With GGA-PBEsol, we obtain for Fe₃AlGe₂ [P6/mmm, no. 191] a density of states N(E) averaged over approximately EF ± 0.2 eV of 0.557 states/eV per atom, a spin polarisation of the electronic states near the Fermi level of -57.96 %, a max. atomic spin moment ms of 1.463 μB, a uniaxial magnetocrystalline anisotropy constant Ku (positive for easy axis) of 0.960 MJ/m³ and a local orbital moment on the most magnetic species of 0.051 μB.

With r²SCAN, we obtain for HgGe2SnSe4 [Cmmm] a density of states N(E) averaged over approximately EF ± 0.2 eV of 0.184 states/eV per atom.